First-principles data

According to DFT-r2SCAN, AlFeO3 [R-3, No. 148] (remark: without scattering by spins) has a lattice thermal conductivity along a at 300 K by the Boltzmann equation in r2SCAN of 14.55 W/(m K), a lattice thermal conductivity along b at 300 K by the Boltzmann equation in r2SCAN of 14.55 W/(m K), a lattice thermal conductivity along c at 300 K by the Boltzmann equation in r2SCAN of 14.29 W/(m K), a mean lattice thermal conductivity with one isotope of each element at 300 K by the Boltzmann equation in r2SCAN of 14.51 W/(m K) and a lattice thermal conductivity in its best direction at 300 K by the Boltzmann equation in r2SCAN of 14.55 W/(m K). At the HSE06+D3 level, Ag2SnTeS2 [Cmc21] shows an energy of formation of -0.22 eV/atom.